First-principles data

Task: estimate the HSE06 result for C interstitial near the interface of SiO2 on both c-plane faces of 4H-SiC (model no. 3) (5.4 Å into 4H-SiC from interface 2, C face (000-1) of 4H-SiC against SiO2, bonded to 1 C + 2 Si at charge +2 and to 4 Si at charge -2) (remark: one site in one model; the defect moves or rebonds away from this site; its depth differs with its charge).
Answer: spin-only total magnetic moment of the supercell, charge state -2 0.00 Bohr magnetons, d_min of the C atom (bond to Si, q = -2) 1.795 Å and q_IAO(C), charge state -2 -1.07 e